Calculated properties

Formula  Symmetry  System  Functional  Density of electronic states g(E) within roughly 0.4 eV on either side of the Fermi level [states/eV per atom]
platinum ditelluride (PtTe2)  #164  scandium substitutional on platinum (ScPt), on 1 of 9 sublattice sites  GGA-PBEsol  0.385